SevenNet-0 (machine-learned potential) run on ZnHgS2 (space group R3m), neutral Zn antisite on the Hg site (Zn_Hg), relative to the pure elements, supercell of 28 atoms finished: formation energy = -1.45 eV
PBEsol run on ZrHf2N2 (space group R3m) finished: volume = 13.8 Å³/atom
N12 run on V5P3 (space group P63/mcm), neutral vanadium self-interstitial, cell size N_atoms = 32 finished: density of states within about 0.4 eV of the Fermi level = 0.869 states/eV per atom
PBEsol run on SrCa3Zn8 (space group P3m1), neutral Zn vacancy (site 4 of 4), 36-atom cell, from the pure elements finished: formation energy = 1.03 eV
r²SCAN+rVV10 run on Cu3SbTe4 (space group I-42m) finished: theoretical band gap = 0.00 eV
HSE06 run on ZnMgSSe (space group Pm), Ga on the Zn site (Ga_Zn) (next to 1 S and 3 Se), 12.5% Ga substitution finished: theoretical widest gap near the Fermi level = 2.077 eV, theoretical gap between filled and empty levels = 0.222 eV, net spin moment of the cell = 0.999 μB, largest spin moment on one atom = 0.286 μB
BEEF-vdW run on Pb3Zr5Sb (space group P63/mcm), neutral Zr antisite on the Pb site (Zr_Pb), relative to the pure elements, supercell of 36 atoms (remark: doubtful: it includes the strain energy of another functional's geometry) finished: formation energy = 1.42 eV
MS0 run on Al6Cu2CoIr (space group P3m1) finished: density of states within about 0.4 eV of the Fermi level = 0.279 states/eV per atom